Calculated properties

orthorhombic WO<sub>2</sub>F<sub>2</sub> (Cmcm) was studied in r²SCAN+rVV10, where its E<sub>vac</sub> − E<sub>CBM</sub> (monolayer) equals 5.94 eV, its layer height h from lowest to highest nucleus equals 3.61 Å, its bulk interlayer spacing equals 4.17 Å and its shortest distance between atoms in adjacent layers equals 2.76 Å.
rhombohedral Ca<sub>3</sub>SnBr<sub>8</sub> (R-3m) was studied in r²SCAN+rVV10, where its E<sub>vac</sub> − E<sub>CBM</sub> (monolayer) equals 3.09 eV, its layer height h from lowest to highest nucleus equals 3.18 Å, its monolayer strain on release from the crystal equals -0.4 %, its bulk interlayer spacing equals 6.22 Å and its shortest distance between atoms in adjacent layers equals 3.90 Å.